crystal  space group  method  remark  result
tetragonal Ra₂MgH₂S₂  No. 115  DFT-HSE06  -  average volume per atom 24.0 Å3/atom
LaSc18Hf5N24  I4/mmm  DFT-PBEsol  -  ρ 6.58 g/cc; E_compound − E_competing phases 44 meV/atom; Fermi-level density of states 0.13 per eV per atom
triclinic La₁₆AgNi₇O₃₂  No. 2  r2SCAN+U  the magnetic order is undecided  net magnetization 0.02 μB/atom
(001) tetragonal GaAlSe₃ surface  No. 141  r2SCAN+rVV10  -  ionisation energy 5.70 eV